DFT results

SiF4 (space group I-43m); rVV10; G_VRH: 4.61 GPa; Hill-averaged Young's modulus: 12.00 GPa; C11: 11.79 GPa; C12: 9.22 GPa; C44: 10.03 GPa
tetragonal HfZrPt₂Pd₄ (space group P4/mmm); MACE-MPA-0 (machine-learned potential); average volume per atom: 16.3 Å³ per atom
rhombohedral Pb₂Hg₂SnSe₅ (space group R3m); DFT (PBEsol); density ρ: 8.602 g cm⁻³; average nearest-neighbour interatomic distance: 2.921 Å; cell length a: 4.203 Å; c: 100.6 Å; mean Hg-site bond distance (CN = 6): 2.881 Å
monoclinic Cu₂In₃Sb₂ (space group C2/m); HSE12; N(E) within ~0.2 eV of E_F: 0.316 states/eV per atom
tetragonal BaSrTi₂Sn₄O₁₂ (space group I4mm), +2% biaxial strain in the (001) plane; DFT (PBEsol); average volume per atom: 13.2 Å³ per atom
tetragonal Ta₄Nb₃W (space group P4/mmm); DFT (PBEsol); N(E) within ~0.2 eV of E_F: 1.220 states/eV per atom
orthorhombic GeI₃F (space group Pnma), at 4.5 GPa; PBE0; theoretical minimum direct band gap: 3.329 eV
orthorhombic Zr₂V₂CN₃ (space group Cmmm); vdW-DF3-opt1; N(E) within ~0.2 eV of E_F: 0.522 states/eV per atom
tetragonal Ti₂RuNi₂Si₅ (space group I4mm), I4mm order with 56% unlike pairs; r²SCAN+rVV10; average volume per atom: 12.6 Å³ per atom
monoclinic C₂H₈CdI₂N₄O₂ (space group P2₁/c); SevenNet-l3i5+D3(BJ) (machine-learned potential) (remark: without LO-TO splitting); highest optical phonon frequency at Γ: 3518 cm⁻¹
tetragonal HfTa₂Zn₃ (space group P4/mmm); HSEsol (remark: without LO-TO splitting); highest optical phonon frequency at Γ: 223 cm⁻¹
CSe2 (space group P42/mnm); rVV10; average volume per atom: 29.4 Å³ per atom
monoclinic Sn₆Te₅Se (space group C2/m); DFT (r2SCAN); mean Sn-site bond distance (CN = 6): 3.157 Å
monoclinic Ag₆Ge₂O₇ (space group P2₁), +1% uniaxial strain along [001]; TM; theoretical band gap: 0.00 eV
cubic LiLuNiSi (space group F-43m); LAK; formation energy per atom: -0.50 eV per atom
Rh3IrAl4 (space group P4/mmm), at 10 GPa; DFT (PBEsol); average volume per atom: 12.7 Å³ per atom